Simulation summary

| crystal | symmetry | case | method | remark | result |
|---|---|---|---|---|---|
| tetragonal Ba<sub>3</sub>GaO<sub>5</sub> | I4/mcm | - | HSEsol | - | density of states within about 0.4 eV of the Fermi level 0.737 states/eV per atom |
| orthorhombic caesium iodate (110) surface | Pmn2<sub>1</sub> | 15.0 Å thick layer | r2SCAN+rVV10 | doubtful: it includes the strain energy of another functional's geometry | surface energy 0.36 J/m2 |